crystal, case, functional, computed widest DOS gap near the Fermi level EF [eV], computed energy separation between the highest filled and lowest empty states [eV], cell spin magnetic moment [Bohr magnetons], highest spin magnetic moment among all atomic sites [Bohr magnetons], experiment
scheelite lutetium phosphate, "Mg_Lu center, 1 of 4 replaced", HISS, 8.027, 0.543, 1, 0.224, undoped LuPO4 (I41/amd): band gap 8.27 eV (approximate)